Computed values

We ran HISS on substitutional Cl on the O site (Cl_O) in cubic yttria (total magnetic moment 1 μB for q = 0 and 2 μB for q = -1) (remark: from an extrapolated curve; such values missed their lab check) and found that its Franck–Condon relaxation energy in charge state -1 after a vertical transition from charge state 0 is 1.29 eV and its S (q = -1, from the q = 0 geometry) is 33.
We ran DD-r²SCAN on the vacancy–W complex (V_O–W_Hf) in m-hafnia (on an O site with 3 Hf neighbours (mean bond length 2.08 Å), total moment 2 μB at q = +2 and 1 μB at q = +1, metastable geometry at q = +2 and +1) (remark: such values missed their lab check) and found that its Franck–Condon relaxation energy in charge state +2 after a vertical transition from charge state +1 is 0.96 eV, its S (q = +2, from the q = +1 geometry) is 34, its ħΩ (charge +2, +2/+1 configuration coordinate) is 22 meV, its Franck–Condon relaxation energy in charge state +1 after a vertical transition from charge state +2 is 1.01 eV, its S (q = +1, from the q = +2 geometry) is 35 and its ħΩ (charge +1, +2/+1 configuration coordinate) is 23 meV.
When the As self-interstitial (As_i) in zinc-blende gallium arsenide in F-43m, cubic (spin-polarized, total moment 0 μB at charge state +1 and 1 μB at charge state 0, not the lowest-energy structure but a metastable one at charge state 0) is calculated with HSE06 (remark: from an extrapolated curve; such values missed their lab check), the Franck–Condon relaxation energy in charge state 0 after a vertical transition from charge state +1 is 0.59 eV.
When the vacancy–S complex (V_C–S_C) in diamond (carbon) (total magnetic moment 0 μB for q = 0 and 1 μB for q = -1) is calculated with HSE06 (remark: such values missed their lab check), the Franck–Condon relaxation energy in charge state 0 after a vertical transition from charge state -1 is 0.21 eV, the S (q = 0, from the q = -1 geometry) is 2.3, the ħΩ (charge 0, 0/-1 configuration coordinate) is 91 meV, the Franck–Condon relaxation energy in charge state -1 after a vertical transition from charge state 0 is 0.21 eV, the S (q = -1, from the q = 0 geometry) is 2.3 and the ħΩ (charge -1, 0/-1 configuration coordinate) is 91 meV.
We ran HSE06 on the vacancy–Mn complex (V_N–Mn_Ga) in wurtzite gallium nitride (total magnetic moment 5 μB for q = 0 and 4 μB for q = -1) (remark: such values missed their lab check) and found that its Franck–Condon relaxation energy in charge state 0 after a vertical transition from charge state -1 is 0.73 eV, its S (q = 0, from the q = -1 geometry) is 26, its ħΩ (charge 0, 0/-1 configuration coordinate) is 24 meV, its Franck–Condon relaxation energy in charge state -1 after a vertical transition from charge state 0 is 0.70 eV, its S (q = -1, from the q = 0 geometry) is 23 and its ħΩ (charge -1, 0/-1 configuration coordinate) is 26 meV.
When the F–C complex (F_C–C_Si) in 4H-silicon carbide in P63mc, hexagonal (at the h site of Si and the k site of C, spin moment 1 μB in charge state +2 and 0 μB in charge state +1) is calculated with HISS (remark: may be a broken-symmetry spin state; such values missed their lab check), the Franck–Condon relaxation energy in charge state +2 after a vertical transition from charge state +1 is 0.75 eV and the Franck–Condon relaxation energy in charge state +1 after a vertical transition from charge state +2 is 0.54 eV.
We ran HISS on substitutional Ir on the Al site (Ir_Al) in 2H-aluminum nitride (total magnetic moment 1 μB for q = +1 and 2 μB for q = 0) (remark: such values missed their lab check) and found that its Franck–Condon relaxation energy in charge state +1 after a vertical transition from charge state 0 is 0.77 eV, its S (q = +1, from the q = 0 geometry) is 13, its ħΩ (charge +1, +1/0 configuration coordinate) is 51 meV, its Franck–Condon relaxation energy in charge state 0 after a vertical transition from charge state +1 is 0.80 eV, its S (q = 0, from the q = +1 geometry) is 14 and its ħΩ (charge 0, +1/0 configuration coordinate) is 51 meV.
When B on Be's site in wurtzite BeO in P63mc (net spin 1 μB at charge 0 and 0 μB at charge -1) is calculated with HISS (remark: one charge is never the lowest (negative U); such values missed their lab check), the Franck–Condon relaxation energy in charge state 0 after a vertical transition from charge state -1 is 2.70 eV, the S (q = 0, from the q = -1 geometry) is 30, the ħΩ (charge 0, 0/-1 configuration coordinate) is 87 meV, the Franck–Condon relaxation energy in charge state -1 after a vertical transition from charge state 0 is 2.65 eV, the S (q = -1, from the q = 0 geometry) is 25 and the ħΩ (charge -1, 0/-1 configuration coordinate) is 101 meV.
We ran HSE06 on substitutional Hg on the Sn site (Hg_Sn) in rutile tin dioxide in P42/mnm, tetragonal (total magnetic moment 1 μB for q = +1 and 2 μB for q = 0) (remark: such values missed their lab check) and found that its Franck–Condon relaxation energy in charge state +1 after a vertical transition from charge state 0 is 0.77 eV, its S (q = +1, from the q = 0 geometry) is 15, its ħΩ (charge +1, +1/0 configuration coordinate) is 44 meV, its Franck–Condon relaxation energy in charge state 0 after a vertical transition from charge state +1 is 0.96 eV, its S (q = 0, from the q = +1 geometry) is 19 and its ħΩ (charge 0, +1/0 configuration coordinate) is 45 meV.
When the Ti–C complex (Ti_Si–C_Si) in beta-silicon nitride in P63/m, hexagonal (spin-polarized, total moment 1 μB at charge state +1 and 0 μB at charge state 0, not the lowest-energy structure but a metastable one at charge state +1) is calculated with DD-r²SCAN (remark: from an extrapolated curve; such values missed their lab check), the Franck–Condon relaxation energy in charge state +1 after a vertical transition from charge state 0 is 0.79 eV and the S (q = +1, from the q = 0 geometry) is 12.
When the H–vacancy complex (H_i–V_O) in HZO in Pc, monoclinic (at an O site coordinated by 2 Hf and 1 Zr (mean distance 2.11 Å), magnetic moment 1 μB in charge state +2 and 0 μB in charge state +1, metastable configuration in charge state +2) is calculated with DD-r²SCAN (remark: one charge is never the lowest (negative U); the pair isn't bound at some charges; such values missed their lab check), the Franck–Condon relaxation energy in charge state +2 after a vertical transition from charge state +1 is 0.92 eV.
When substitutional As on the O site (As_O) in bixbyite indium(III) oxide (total magnetic moment 1 μB for q = +2 and 0 μB for q = +1) is calculated with HISS (remark: it has rearranged away from the named sites; one charge is never the lowest (negative U); such values missed their lab check), the Franck–Condon relaxation energy in charge state +2 after a vertical transition from charge state +1 is 0.87 eV, the S (q = +2, from the q = +1 geometry) is 28, the ħΩ (charge +2, +2/+1 configuration coordinate) is 26 meV, the Franck–Condon relaxation energy in charge state +1 after a vertical transition from charge state +2 is 0.91 eV, the S (q = +1, from the q = +2 geometry) is 28 and the ħΩ (charge +1, +2/+1 configuration coordinate) is 28 meV.
We ran HSE06 on the vacancy–Ca complex (V_Ga–Ca_Ga) in monoclinic gallium(III) oxide (Ga sites: CN = 4 to O, d_avg = 1.84 Å, and CN = 6 to O, d_avg = 2.00 Å, M = 0 μB (q = -2), 1 μB (q = -3), metastable at q = -2) (remark: one charge is never the lowest (negative U); may be a broken-symmetry spin state; the pair isn't bound at some charges; an unsure charge correction; such values missed their lab check) and found that its Franck–Condon relaxation energy in charge state -2 after a vertical transition from charge state -3 is 1.07 eV, its S (q = -2, from the q = -3 geometry) is 26, its ħΩ (charge -2, -2/-3 configuration coordinate) is 35 meV, its Franck–Condon relaxation energy in charge state -3 after a vertical transition from charge state -2 is 1.35 eV, its S (q = -3, from the q = -2 geometry) is 30 and its ħΩ (charge -3, -2/-3 configuration coordinate) is 40 meV.
When a vacancy on the As sublattice (V_As) in B3 aluminum arsenide (total magnetic moment 1 μB for q = +2 and 0 μB for q = +1) is calculated with DD-r²SCAN (remark: one charge is never the lowest (negative U); such values missed their lab check), the Franck–Condon relaxation energy in charge state +2 after a vertical transition from charge state +1 is 0.68 eV, the S (q = +2, from the q = +1 geometry) is 38, the ħΩ (charge +2, +2/+1 configuration coordinate) is 17 meV, the Franck–Condon relaxation energy in charge state +1 after a vertical transition from charge state +2 is 0.63 eV, the S (q = +1, from the q = +2 geometry) is 33 and the ħΩ (charge +1, +2/+1 configuration coordinate) is 18 meV.
When F on O's site next to interstitial H in alpha-Al2O3 in R-3c (net spin 1 μB at charge +1 and 0 μB at charge 0) is calculated with r²SCAN (remark: one charge is never the lowest (negative U); such values missed their lab check), the Franck–Condon relaxation energy in charge state +1 after a vertical transition from charge state 0 is 2.91 eV and the Franck–Condon relaxation energy in charge state 0 after a vertical transition from charge state +1 is 2.62 eV.
We ran r²SCAN on substitutional Ta on the Zr site (Ta_Zr) in monoclinic zirconium dioxide (total magnetic moment 0 μB for q = +1 and 1 μB for q = 0) (remark: such values missed their lab check) and found that its Franck–Condon relaxation energy in charge state +1 after a vertical transition from charge state 0 is 0.67 eV, its S (q = +1, from the q = 0 geometry) is 11, its ħΩ (charge +1, +1/0 configuration coordinate) is 50 meV and its ħΩ (charge 0, +1/0 configuration coordinate) is 43 meV.
When Mg on Si's site next to a vacancy of O in alpha-quartz SiO2 in P3221 (net spin 1 μB at charge -1 and 0 μB at charge -2, in a metastable form at charge -2) is calculated with DD-r²SCAN (remark: such values missed their lab check), the Franck–Condon relaxation energy in charge state -1 after a vertical transition from charge state -2 is 1.79 eV, the S (q = -1, from the q = -2 geometry) is 46, the ħΩ (charge -1, -1/-2 configuration coordinate) is 33 meV, the Franck–Condon relaxation energy in charge state -2 after a vertical transition from charge state -1 is 2.00 eV, the S (q = -2, from the q = -1 geometry) is 40 and the ħΩ (charge -2, -1/-2 configuration coordinate) is 44 meV.
When the vacancy–Ag complex (V_O–Ag_Zn) in wurtzite zinc oxide (total magnetic moment 1 μB for q = +2 and 0 μB for q = +1) is calculated with r²SCAN (remark: one charge would lose its carrier to a band; such values missed their lab check), the Franck–Condon relaxation energy in charge state +1 after a vertical transition from charge state +2 is 0.79 eV.
We ran DD-r²SCAN on the Na–C complex (Na_i–C_Si) in diamond cubic silicon in Fd-3m, cubic (total magnetic moment 0 μB for q = +1 and 1 μB for q = 0) (remark: a lower electronic state was found; one charge is never the lowest (negative U); the pair isn't bound at some charges; such values missed their lab check) and found that its Franck–Condon relaxation energy in charge state +1 after a vertical transition from charge state 0 is 1.00 eV.
We ran DD-r²SCAN on a vacancy of In next to interstitial H in InGaZnO4 in P2/m (with its cations ordered, on the In site with 6 O neighbours at a mean 2.19 Å, net spin 1 μB at charge -1 and 0 μB at charge -2) (remark: such values missed their lab check) and found that its Franck–Condon relaxation energy in charge state -1 after a vertical transition from charge state -2 is 1.17 eV, its S (q = -1, from the q = -2 geometry) is 37, its ħΩ (charge -1, -1/-2 configuration coordinate) is 28 meV, its Franck–Condon relaxation energy in charge state -2 after a vertical transition from charge state -1 is 1.29 eV, its S (q = -2, from the q = -1 geometry) is 35 and its ħΩ (charge -2, -1/-2 configuration coordinate) is 33 meV.
We ran DD-r²SCAN on Tc on Ge's site in rutile GeO2 in P42/mnm (net spin 3 μB at charge 0 and 2 μB at charge -1) (remark: such values missed their lab check) and found that its Franck–Condon relaxation energy in charge state 0 after a vertical transition from charge state -1 is 0.73 eV, its S (q = 0, from the q = -1 geometry) is 9.4, its ħΩ (charge 0, 0/-1 configuration coordinate) is 70 meV, its Franck–Condon relaxation energy in charge state -1 after a vertical transition from charge state 0 is 0.72 eV, its S (q = -1, from the q = 0 geometry) is 9.3 and its ħΩ (charge -1, 0/-1 configuration coordinate) is 69 meV.
We ran r²SCAN on substitutional Cr on the Zn site (Cr_Zn) in zinc-blende ZnSe in F-43m, cubic (total magnetic moment 3 μB for q = +1 and 4 μB for q = 0) (remark: such values missed their lab check) and found that its Franck–Condon relaxation energy in charge state +1 after a vertical transition from charge state 0 is 0.26 eV, its S (q = +1, from the q = 0 geometry) is 17, its ħΩ (charge +1, +1/0 configuration coordinate) is 14 meV, its Franck–Condon relaxation energy in charge state 0 after a vertical transition from charge state +1 is 0.29 eV, its S (q = 0, from the q = +1 geometry) is 18 and its ħΩ (charge 0, +1/0 configuration coordinate) is 14 meV.
We ran HSE06 on the vacancy–Si complex (V_Ge–Si_Ge) in diamond-cubic germanium in Fd-3m, cubic (total magnetic moment 2 μB for q = -2 and 1 μB for q = -3) (remark: the spin is unsure; the pair isn't bound at some charges; depends on the cell's size; such values missed their lab check) and found that its Franck–Condon relaxation energy in charge state -2 after a vertical transition from charge state -3 is 0.06 eV, its S (q = -2, from the q = -3 geometry) is 5.7, its ħΩ (charge -2, -2/-3 configuration coordinate) is 10 meV, its Franck–Condon relaxation energy in charge state -3 after a vertical transition from charge state -2 is 0.08 eV, its S (q = -3, from the q = -2 geometry) is 7.0 and its ħΩ (charge -3, -2/-3 configuration coordinate) is 11 meV.
When substitutional Ga on the Mg site (Ga_Mg) in magnesium oxide in Fm-3m, cubic (total magnetic moment 1 μB for q = 0 and 0 μB for q = -1) is calculated with HSE06 (remark: one charge is never the lowest (negative U); such values missed their lab check), the Franck–Condon relaxation energy in charge state 0 after a vertical transition from charge state -1 is 1.44 eV, the S (q = 0, from the q = -1 geometry) is 21, the ħΩ (charge 0, 0/-1 configuration coordinate) is 61 meV, the Franck–Condon relaxation energy in charge state -1 after a vertical transition from charge state 0 is 1.32 eV, the S (q = -1, from the q = 0 geometry) is 18 and the ħΩ (charge -1, 0/-1 configuration coordinate) is 65 meV.
When a B antisite on the N site (B_N) in h-boron nitride (total magnetic moment 1 μB for q = -1 and 0 μB for q = -2) is calculated with r²SCAN (remark: such values missed their lab check), the Franck–Condon relaxation energy in charge state -1 after a vertical transition from charge state -2 is 1.11 eV and the Franck–Condon relaxation energy in charge state -2 after a vertical transition from charge state -1 is 0.82 eV.